Mg in place of one Si atom 1.9 Å below the Co/Si-terminated CoSi2(110) surface | rev-vdW-DF2 | height h of Mg above the top atoms of the bare surface: -1.86 Å | Mg offset from the lattice site: 0.01 Å | minimum Mg–Co interatomic distance: 2.45 Å | minimum Mg–Si interatomic distance: 2.63 Å | Bader charge of the magnesium atom: 1.49 e | maximum host-atom displacement Δr_max: 0.18 Å